1. RbScHgBr₆ (space group P312, trigonal): HSE06 calculated lowest direct bandgap 3.229 eV
2. Ba₄AsBrCl₄ (space group Cm, monoclinic): HSE06 enthalpy of formation -2.37 eV per atom